Simulation summary

compound  system  theory  remark  Fermi level position above the GaAs VBM where the stable charge state changes between 0 and -1 [eV]
interstitial H near the interface of HfO2 on GaAs(110)  6.2 Å into the GaAs from interface 2, the lower (110) face of GaAs against HfO2, bonded to 1 As + 1 Ga at charge +1, bonded to 1 Ga at charge -1  r2SCAN  one site in one model; a metastable level in HSE06; the same calculation in HSE06 missed its lab check  0.20